gas-phase silylation Cu(Me-amd) + Si2H6 → Cu(SiH3) + SiH3N(C(CH3)(NCH3))(CH3), Me-amd: N,N'-dimethylacetamidinate by ωB97X-D3(BJ) → Cu–N bond distance (reacting bond, first reactant) 2.03 Å, first-reactant Mayer bond order for the Cu–N bond that undergoes reaction 0.94, Hirshfeld stockholder charge of the first reactant's copper atom 0.38 e, Si–Si distance of the second reactant's reacting bond 2.33 Å, Mayer bond order of the reacting Si–Si bond in the second reactant 0.95, Hirshfeld partial charge on Si at the reaction site of the second reactant 0.2 e